Calculated properties

rev-vdW-DF2 predicts that a single N adatom on bare GaAs(110) (remark: the same calculation in r2SCAN+rVV10 missed its lab check on barriers; the adatom is metastable, as it's lower once it enters or rearranges the surface; it may sink or react before it hops) has a hopping diffusion barrier in the easiest direction of 0.777 eV.
RPBE predicts that an individual Zr atom on the (0001) surface of Re (remark: the same calculation in r2SCAN+rVV10 missed its lab check on barriers) has a hopping diffusion barrier in the easiest direction of 0.212 eV.
PBEsol gives an individual Fe atom on the (0001) surface of Zr (remark: the same calculation in r2SCAN+rVV10 missed its lab check on barriers; the adatom is metastable, as it's lower once it enters or rearranges the surface; functionals disagree on its spin) a hopping diffusion barrier in the easiest direction of 0.438 eV.
r²SCAN+rVV10 gives an individual Pd atom on the (110) surface of Rh (remark: this method missed its lab check on barriers; the slab's magnetism may be an artefact) a hopping diffusion barrier in the easiest direction of 0.561 eV, a hopping diffusion barrier in the second easiest direction of 1.376 eV and a barrier for exchange with a surface atom of 1.019 eV.
r²SCAN+rVV10 predicts that an isolated Hf atom adsorbed on the bare Ta termination of θ-TaN(0001) (remark: this method missed its lab check on barriers; the slab's magnetism may be an artefact) has a hopping diffusion barrier in the easiest direction of 0.283 eV.
r²SCAN+rVV10 gives an individual Ge atom on the (100) surface of Al (remark: this method missed its lab check on barriers) a hopping diffusion barrier in the easiest direction of 0.870 eV and a barrier for exchange with a surface atom of 0.835 eV.
PBEsol predicts that an individual Hf atom on the (111) surface of Ag (remark: the same calculation in r2SCAN+rVV10 missed its lab check on barriers; functionals disagree on its spin) has a hopping diffusion barrier in the easiest direction of 0.041 eV.
PBEsol predicts that an individual F atom on the (100) surface of Pd (remark: the same calculation in r2SCAN+rVV10 missed its lab check on barriers) has a hopping diffusion barrier in the easiest direction of 0.124 eV.
PBEsol gives a single O adatom on Ru(10-10) (remark: the same calculation in r2SCAN+rVV10 missed its lab check on barriers) a hopping diffusion barrier in the easiest direction of 0.481 eV.
HSE06//r²SCAN+rVV10 predicts that a single H adatom supported on a WS2 monolayer sheet (remark: the same calculation in r2SCAN+rVV10 missed its lab check on barriers) has a hopping diffusion barrier in the easiest direction of 0.410 eV.
rev-vdW-DF2 predicts that a single Mn adatom on clean NiSi(010) (Pnma setting with b as the shortest axis) (remark: the same calculation in r2SCAN+rVV10 missed its lab check on barriers; the thin slab distorts; the surface is metastable, as it has a lower form) has a hopping diffusion barrier in the easiest direction of 0.912 eV.
HSE06//r²SCAN+rVV10 gives a single In adatom supported on a MoSe2 monolayer sheet (remark: the same calculation in r2SCAN+rVV10 missed its lab check on barriers) a hopping diffusion barrier in the easiest direction of 0.181 eV.
RPBE predicts that an individual Y atom on the (111) surface of Au (remark: the same calculation in r2SCAN+rVV10 missed its lab check on barriers) has a hopping diffusion barrier in the easiest direction of 0.058 eV and a barrier for exchange with a surface atom of 0.113 eV.
PBEsol gives Na_1 on bare monoclinic ZrO2(-111) (remark: the same calculation in r2SCAN+rVV10 missed its lab check on barriers) a hopping diffusion barrier in the easiest direction of 0.452 eV and a hopping diffusion barrier in the second easiest direction of 0.517 eV.
r²SCAN+rVV10 predicts that a single Co adatom on the Mo(110) surface alloy with 25 at.% Bi in the outermost layer (remark: not checked against measurements; a lower site may have been missed; the adatom is metastable, as it's lower once it enters or rearranges the surface; functionals disagree on its spin; the added element's arrangement is assumed) has a hopping diffusion barrier in the easiest direction of 0.934 eV.
r²SCAN+rVV10 predicts that one Zr atom adsorbed on O-covered TiN(111) (1 ML O at the positions of the next N plane) (remark: this method missed its lab check on barriers; an idealized termination) has a hopping diffusion barrier in the easiest direction of 1.156 eV.
PBEsol predicts that a single Co adatom on Cu(110) under 3% of biaxial tension (remark: not checked against measurements; the adatom is metastable, as it's lower once it enters or rearranges the surface) has a hopping diffusion barrier in the easiest direction of 0.315 eV, a hopping diffusion barrier in the second easiest direction of 1.566 eV and a barrier for exchange with a surface atom of 0.374 eV.
RPBE gives a single Ti adatom on bare CoSi2(111), ending in a Si-Co-Si trilayer (remark: the same calculation in r2SCAN+rVV10 missed its lab check on barriers) a hopping diffusion barrier in the easiest direction of 1.612 eV.
HSE06//r²SCAN+rVV10 predicts that a single Hf adatom on monolayer MoTe2 (remark: the same calculation in r2SCAN+rVV10 missed its lab check on barriers; the adatom is metastable, as it's lower once it enters or rearranges the surface) has a hopping diffusion barrier in the easiest direction of 0.650 eV.
r²SCAN+rVV10 gives one Ti atom adsorbed on the Co(0001) slab with an applied equibiaxial tensile strain of 3% (remark: not checked against measurements) a hopping diffusion barrier in the easiest direction of 0.151 eV.
RPBE predicts that a single Co adatom on the Ta(110) surface alloy with 25 at.% Cr in the outermost layer (remark: not checked against measurements; functionals disagree on its spin; the added element's arrangement is assumed) has a hopping diffusion barrier in the easiest direction of 0.817 eV and a barrier for exchange with a surface atom of 0.802 eV.
r²SCAN+rVV10 gives an individual Pt atom on the (0001) surface of Hf (remark: this method missed its lab check on barriers; the program warned about an electronic state; the slab's magnetism may be an artefact) a hopping diffusion barrier in the easiest direction of 0.367 eV.
PBEsol gives a single W adatom on Ti(0001) under 1.5% of biaxial tension (remark: not checked against measurements; functionals disagree on its spin) a hopping diffusion barrier in the easiest direction of 0.163 eV and a barrier for exchange with a surface atom of 0.363 eV.
r²SCAN+rVV10 predicts that a single P adatom on clean RuAl(110) (remark: this method missed its lab check on barriers; the program warned about an electronic state; the slab's magnetism may be an artefact) has a hopping diffusion barrier in the easiest direction of 1.269 eV.
r²SCAN+rVV10 gives an individual Au atom on the (110) surface of Nb (remark: this method missed its lab check on barriers) a hopping diffusion barrier in the easiest direction of 0.354 eV.
r²SCAN+rVV10 predicts that a single Au adatom on bare monoclinic HfO2(-111) (remark: this method missed its lab check on barriers) has a hopping diffusion barrier in the easiest direction of 0.399 eV and a hopping diffusion barrier in the second easiest direction of 0.541 eV.
r²SCAN+rVV10 gives a single B adatom on clean GaN(10-10) (remark: this method missed its lab check on barriers; the search for paths was incomplete; the adatom is metastable, as it's lower once it enters or rearranges the surface; it may sink or react before it hops) a hopping diffusion barrier in the easiest direction of 1.405 eV and a hopping diffusion barrier in the second easiest direction of 3.520 eV.
r²SCAN+rVV10 predicts that a single V adatom on clean AlN(10-10) (remark: this method missed its lab check on barriers; the search for paths was incomplete; a saddle lies slightly off the traced path; assumes that the spin changes freely along the path) has a hopping diffusion barrier in the easiest direction of 0.642 eV and a hopping diffusion barrier in the second easiest direction of 1.827 eV.